Computed values

| formula | symmetry | case | theory | atomic volume [A^3/atom] |
|---|---|---|---|---|
| Ni4SnSiO8 | F-43m | - | r2SCAN meta-GGA | 10.2 |
| Zr2Y4CN5 | C2/m | - | HSE06 hybrid DFT | 13.8 |
| CuLa2Ge | Fm-3m | - | r2SCAN meta-GGA | 25.5 |
| In2AsBi | I-42d | - | DFT (PBEsol) | 32.7 |
| TiMoCu | P4/nmm | -1.5% biaxial strain in the (100) plane | r2SCAN meta-GGA | 14.2 |
| In2MoTi3 | P4/mmm | - | r2SCAN+SOC | 17.9 |
| GaInTe | P3m1 | +2% uniaxial strain along [0001] | r2SCAN meta-GGA | 27.5 |
| Al4YLa3S12 | Pm | - | DFT (PBEsol) | 19.8 |
| Cu2ZnZrSe4 | I-42m | - | MACE-MPA-0 (machine-learned potential) | 23.9 |
| Zn2Ni2NbTi | P-3m1 | +2% uniaxial strain along [1-100] | HSE06 hybrid DFT | 13.6 |
| Ge4SnC3 | P3m1 | - | HSE06 hybrid DFT | 15.6 |
| PbCuAsO4 | P-1 | +1.5% biaxial strain in the (001) plane | DFT (PBEsol) | 15.4 |
| CuNaC2 | P4/mmm | +2% biaxial strain in the (110) plane | r2SCAN meta-GGA | 17.6 |
| Sr2ScO3Cl | P4/nmm | - | MACE-MPA-0 (machine-learned potential) | 17.3 |
| TiAg4Te4 | I-42m | - | PET-OMAD-S+D3(BJ) (machine-learned potential) | 27.0 |
| RhIrNb2 | P4/mmm | - | MS2 | 15.6 |
| SnTi2PbO6 | Amm2 | +2.4% biaxial strain in the (001) plane | SevenNet-0 (machine-learned potential) | 14.1 |
| Ru2SrGeAs | I4mm | - | r2SCAN+SOC | 19.2 |
| Hf4RhAg | P4/mmm | - | DFT-LDA | 18.5 |
| Cu3Ni2 | C2/m | - | DFT (PBEsol) | 10.9 |
| ordered Ga0.25Al0.75N | R3m | - | DFT (PBEsol) | 10.7 |
| Ga3InP2Sb2 | C2 | - | DFT-LDA | 24.7 |
| ZrSnO4 | C2/c | - | DFT (PBEsol) | 11.4 |
| Zn2AcPAs3N | Cm | - | PET-OMat-S (machine-learned potential) | 21.6 |